Crystal	Space group	Theory	ΔE_mix vs. Fd-3m C and Fd-3m Sn [meV/atom]
zinc-blende SnC	F-43m	RPA@r2SCAN	622.1